Formula  Space group  Theory  Result
SrSbF  P4/nmm  r2SCAN meta-GGA  energy width of the hyperbolic regime 2.58 eV; metric chroma (C*) 15; CIELAB lightness 84; a* -4; b* (yellowness/blueness) 14; minimum principal-axis plasma energy ħω_p,min 0.48 eV
Li2Pt2B  Pbam  phonons alone in r2SCAN, at 300 K  electron λ_mfp (300 K, r2SCAN) 17.0 nm
MgZrNi2Bi2  P-4m2  r2SCAN+rVV10  mass per unit volume 9.08 g/cm^3; decomposition energy ΔE_d (compound minus competing phases) 7 meV per atom; cohesion energy 4.20 eV atom⁻¹; N(E_F) 0.02 per eV per atom
Sr2Au2GaSi  P-6m2  r2SCAN meta-GGA  formation enthalpy -0.70 eV atom⁻¹
BaZnGaPb2  I4mm  r2SCAN meta-GGA  formation enthalpy -0.41 eV atom⁻¹
LiPd2Sb  Fm-3m  r2SCAN meta-GGA  mass per unit volume 8.96 g/cm^3; decomposition energy ΔE_d (compound minus competing phases) -26 meV per atom; cohesion energy 3.69 eV atom⁻¹; N(E_F) 0.39 per eV per atom
PtSiO4  Cmcm  DFT (PBE)  average volume per atom 11.2 Å^3/atom
CuZnSe2  I-42d  DFT (PBEsol)  ω_log 9.8 meV; intrinsic London penetration depth 62 nm; ξ_clean 1184 nm; λ × mean-squared phonon energy 104 meV²